Simulation summary

near-interface dangling-bond defect on a C atom bonded to three Si atoms, in SiO₂ on the polar (0001)/(000-1) surfaces of 4H-SiC, 0.8 Å into the 4H-SiC from interface 2, the C face, (000-1), of 4H-SiC against SiO2, total charge -1, reaction: C-H + H in a bond of the channel → bare C + H2 by DFT-r2SCAN (remark: one path at one site in one model; the bonds that change differ from those named; an end point may not be fully relaxed; a higher saddle may be missing; more than one step, with one saddle converged; the path dips below its end; the reactants have a lower arrangement; only H's modes are counted, with one too many at the saddle; the same calculation in HSE06 missed its lab check) => ΔE_ZPE‡ (forward, H) 0.010 eV, change in forward barrier height due to zero-point energy, deuterated 0.007 eV, zero-point energy correction to the reverse barrier for hydrogen 0.259 eV, ZPVE correction to the reverse reaction barrier with D 0.183 eV, reaction-energy shift from zero-point motion for ¹H -0.249 eV, ΔE_ZPE (reaction, D) -0.176 eV
an O vacancy near the interface of amorphous Al2O3 on amorphous InGaZnO4, 1.6 Å into the amorphous InGaZnO4 from interface 2, total charge +1, reaction: H in the O vacancy → the vacancy + H on a nearby anion by DFT-r2SCAN (remark: one path at one site in one model; the products have a lower arrangement; only H's modes are counted; not checked against measurements) => ΔE_ZPE‡ (forward, H) -0.054 eV, change in forward barrier height due to zero-point energy, deuterated -0.038 eV, zero-point energy correction to the reverse barrier for hydrogen -0.179 eV, ZPVE correction to the reverse reaction barrier with D -0.127 eV, reaction-energy shift from zero-point motion for ¹H 0.125 eV, ΔE_ZPE (reaction, D) 0.088 eV
•Si≡Si3 defect near the HfO₂/Si(001) interface, 0.7 Å into the Si from interface 2, the lower (001) face of Si against HfO2, total charge 0, reaction: Si-H → bare Si + H in a nearby bond by DFT-r2SCAN (remark: one path at one site in one model; the products have a lower arrangement; only H's modes are counted; the same calculation in HSE06 missed its lab check) => ΔE_ZPE‡ (forward, H) -0.040 eV, change in forward barrier height due to zero-point energy, deuterated -0.028 eV, zero-point energy correction to the reverse barrier for hydrogen -0.064 eV, ZPVE correction to the reverse reaction barrier with D -0.045 eV, reaction-energy shift from zero-point motion for ¹H 0.024 eV, ΔE_ZPE (reaction, D) 0.017 eV
a Si dangling bond (backed by two Si and one O) near the interface of SiO2 on Si0.75Ge0.25(001) strained to Si, 0.7 Å into the Si0.75Ge0.25 from interface 2, total charge 0, reaction: Si-H + H′2 → Si-H′ + HH′ by DFT-r2SCAN (remark: one path at one site in one model; the products have a lower arrangement; only H's modes are counted; the same calculation in HSE06 missed its lab check) => ΔE_ZPE‡ (forward, H) -0.073 eV, change in forward barrier height due to zero-point energy, deuterated -0.052 eV, zero-point energy correction to the reverse barrier for hydrogen -0.054 eV, ZPVE correction to the reverse reaction barrier with D -0.039 eV, reaction-energy shift from zero-point motion for ¹H -0.019 eV, ΔE_ZPE (reaction, D) -0.013 eV
an As dangling bond (backed by one As, one Ga and one In) near the interface of Al2O3 on As-terminated In0.5Ga0.5As(001), 1.3 Å into the In0.5Ga0.5As from interface 1, the upper As-terminated (001) face of In0.5Ga0.5As against Al2O3, total charge +1, reaction: As-H + H on an anion → bare As + H2 by DFT-r2SCAN (remark: one path at one site in one model; the reactants have a lower arrangement; a lower spin state wasn't relaxed; only H's modes are counted; not checked against measurements) => ΔE_ZPE‡ (forward, H) -0.200 eV, change in forward barrier height due to zero-point energy, deuterated -0.141 eV, zero-point energy correction to the reverse barrier for hydrogen -0.065 eV, ZPVE correction to the reverse reaction barrier with D -0.046 eV, reaction-energy shift from zero-point motion for ¹H -0.134 eV, ΔE_ZPE (reaction, D) -0.095 eV
O vacancy near the amorphous SiO₂/amorphous InGaZnO₄ interface (model 2), 5.4 Å into the amorphous SiO2 from interface 1, total charge 0, reaction: Si-Si + NH3 → Si-NH2 + H-Si by DFT-r2SCAN (remark: one path at one site in one model; only H's modes are counted; not checked against measurements) => ΔE_ZPE‡ (forward, H) -0.155 eV, change in forward barrier height due to zero-point energy, deuterated -0.110 eV, zero-point energy correction to the reverse barrier for hydrogen -0.075 eV, ZPVE correction to the reverse reaction barrier with D -0.053 eV, reaction-energy shift from zero-point motion for ¹H -0.081 eV, ΔE_ZPE (reaction, D) -0.057 eV
O-vacancy defect near the interface of an amorphous Al₂O₃ film on amorphous In₃GaZn₂O₈, 6.7 Å into the amorphous In3GaZn2O8 from interface 2, total charge +1, reaction: H in the O vacancy → the vacancy + H on a nearby anion by DFT-r2SCAN (remark: one path at one site in one model; the products have a lower arrangement; only H's modes are counted; not checked against measurements) => ΔE_ZPE‡ (forward, H) -0.081 eV, change in forward barrier height due to zero-point energy, deuterated -0.058 eV, zero-point energy correction to the reverse barrier for hydrogen -0.209 eV, ZPVE correction to the reverse reaction barrier with D -0.148 eV, reaction-energy shift from zero-point motion for ¹H 0.127 eV, ΔE_ZPE (reaction, D) 0.090 eV
SiO2 on Si(001), Si dangling bond (backed by three Si, a model of the Pb1 centre) near the interface, 0.6 Å into the Si from interface 2, total charge 0, reaction: Si-H + H′2 → Si-H′ + HH′ by DFT-r2SCAN (remark: one path at one site in one model; only H's modes are counted; the same calculation in HSE06 missed its lab check) => ΔE_ZPE‡ (forward, H) -0.028 eV, change in forward barrier height due to zero-point energy, deuterated -0.020 eV, zero-point energy correction to the reverse barrier for hydrogen -0.021 eV, ZPVE correction to the reverse reaction barrier with D -0.015 eV, reaction-energy shift from zero-point motion for ¹H -0.007 eV, ΔE_ZPE (reaction, D) -0.005 eV
O-vacancy defect near the interface of an amorphous HfO₂ film on amorphous In₂O₃, 6.5 Å into the amorphous In2O3 from interface 1, total charge +2, reaction: H in the O vacancy + H on a nearby anion → the vacancy + H2 by DFT-r2SCAN (remark: one path at one site in one model; the reactants have a lower arrangement; the products have a lower arrangement; only H's modes are counted; not checked against measurements) => ΔE_ZPE‡ (forward, H) -0.106 eV, change in forward barrier height due to zero-point energy, deuterated -0.075 eV, zero-point energy correction to the reverse barrier for hydrogen -0.018 eV, ZPVE correction to the reverse reaction barrier with D -0.013 eV, reaction-energy shift from zero-point motion for ¹H -0.087 eV, ΔE_ZPE (reaction, D) -0.062 eV
O-vacancy defect near the interface of an amorphous HfO₂ film on amorphous InGaZn₄O₇, 5.5 Å into the amorphous HfO2 from interface 2, total charge +1, reaction: H in the O vacancy → the vacancy + H on a nearby anion by DFT-r2SCAN (remark: one path at one site in one model; may include a change elsewhere in the stack; only H's modes are counted; not checked against measurements) => ΔE_ZPE‡ (forward, H) -0.044 eV, change in forward barrier height due to zero-point energy, deuterated -0.031 eV, zero-point energy correction to the reverse barrier for hydrogen -0.146 eV, ZPVE correction to the reverse reaction barrier with D -0.104 eV, reaction-energy shift from zero-point motion for ¹H 0.103 eV, ΔE_ZPE (reaction, D) 0.073 eV
oxygen atom at a regular site near the amorphous Al₂O₃/amorphous InGaZn₄O₇ interface, 1.0 Å into the amorphous InGaZn4O7 from interface 1, total charge +1, reaction: among the atoms of O-H, a step that breaks Zn-O and O-H and forms In-O and O-H by DFT-r2SCAN (remark: one path at one site in one model; a more direct path may be much lower; only H's modes are counted; not checked against measurements) => ΔE_ZPE‡ (forward, H) -0.149 eV, change in forward barrier height due to zero-point energy, deuterated -0.105 eV, zero-point energy correction to the reverse barrier for hydrogen -0.128 eV, ZPVE correction to the reverse reaction barrier with D -0.091 eV, reaction-energy shift from zero-point motion for ¹H -0.021 eV, ΔE_ZPE (reaction, D) -0.015 eV
Ga dangling bond with two As and one O back-bond near the Al₂O₃/Ga-terminated GaAs(001) interface, 0.8 Å into the GaAs from interface 1, the upper cation-terminated (001) face of GaAs against Al2O3, total charge 0, reaction: Ga• + HF → Ga-F + H by DFT-r2SCAN (remark: one path at one site in one model; the released atom ends up bonded, not free; the start is hardly a minimum; only H's modes are counted, with one too many at the saddle; not checked against measurements) => ΔE_ZPE‡ (forward, H) -0.020 eV, change in forward barrier height due to zero-point energy, deuterated -0.014 eV, zero-point energy correction to the reverse barrier for hydrogen -0.068 eV, ZPVE correction to the reverse reaction barrier with D -0.048 eV, reaction-energy shift from zero-point motion for ¹H 0.048 eV, ΔE_ZPE (reaction, D) 0.034 eV